First-principles data

Co2VSi3 in P-4m2 | PET-OMat-S (machine-learned potential) (remark: without LO-TO splitting) | highest-frequency Γ mode without LO–TO splitting 378 cm⁻¹
CaPdCl5 in C2/c | DFT (PBEsol) (remark: without LO-TO splitting) | highest-frequency Γ mode without LO–TO splitting 368 cm⁻¹
2H-WTe2 in P63/mmc, -0.8% uniaxial strain along [0001] | rVV10 | computed bandgap 0.77 eV [experimental value: WTe2 (1T'): band gap = 0.06 eV (monolayer, film, epitaxial, approximate, spin-orbit gap, STS and ARPES)]
orthorhombic Ga2Se3 | HSE06 hybrid DFT | computed bandgap 1.60 eV [experimental value: Ga2Se3 (β, Cc): band gap = 1.98 eV (300 K, electrical)]
ZnV2Ga4 in I4/mmm | HSE06 hybrid DFT | lowest ω_opt(Γ) (< 0 if imaginary) -39.05 cm⁻¹
Zr2Co2Ag in Immm, +1.5% equibiaxial strain in (001) | r2SCAN meta-GGA | unit cell dimension a 4.326 Å | cell parameter along the b axis 5.357 Å | c-axis lattice parameter 7.248 Å | ρ 8.072 g/cm³ | average distance from each atom to its closest neighbor 2.459 Å | shortest center-to-vertex distance in the Ag coordination polyhedron 2.680 Å
V3Se2 in I4/mmm | rVV10 | incompressibility 69 GPa
MoWS6 in P4cc | HSE06+D3 | highest phonon frequency at q = 0 for the cell used in the calculation 592.9 cm⁻¹
Ca2CuIn in P4/mmm, at the lattice parameters of Ca2AgIn | HSE06 hybrid DFT | density of states within about 0.2 eV of the Fermi energy 0.586 states/eV per atom
Tl4GeBi2S in I-42m | r2SCAN meta-GGA | average volume per atom 35.7 Å³/atom
ordered Si0.25Ge0.75O2 in P-4, +1.2% equibiaxial strain in (001) | MACE-MPA-0 (machine-learned potential) | average volume per atom 17.0 Å³/atom
V4GaGe in P4/mmm | r2SCAN meta-GGA | c-axis resistivity–mean free path product 32.73 10⁻¹⁶ Ω m²